DFT results

[LAK on r²SCAN geometries] low-density non-crystalline InGaZnO4 (mass density 4.75 g/cm³), O atom (neighbours Ga at 1.82 Å (which has 4 O), Zn at 1.90 Å (4 O), In at 2.10 Å (4 O); 3.04 Å from the defect) at an O vacancy (charge +1; the missing O was bonded to 1 In and 1 Ga; nearest metals Ga at 1.9 Å, In at 1.9 Å, In at 3.2 Å, Zn at 3.5 Å and Zn at 3.9 Å) (remark: not checked against measurements; a learned potential made the glass; this form is never the stable one in HSE06): ¹⁷O isotropic hfcc = -38.7 MHz, ¹⁷O hyperfine coupling A_xx (smallest-magnitude principal value) = -25.5 MHz, ¹⁷O hyperfine principal value (intermediate in magnitude) = -25.7 MHz, ¹⁷O hyperfine tensor eigenvalue of greatest magnitude = -64.8 MHz